Simulation summary

According to LAK on r²SCAN geometries, an O atom (bonded to 2 In and 1 Ga; 2.99 Å from the defect) at an O vacancy holding one H (charge -1; as H on metal; the missing O was bonded to 2 In and 1 Zn; nearest metals Zn at 1.8 Å, In at 2.3 Å, In at 2.3 Å, Ga at 3.2 Å and Ga at 3.7 Å) in amorphous InGaZnO4 of low density (4.75 g/cm³) (remark: such values missed their lab check; a learned potential made the glass; metals trap two of the electrons, and in HSE06 such forms are almost never as stable as charge +1) has a quadrupole coupling C_Q of ¹⁷O of 5.04 MHz.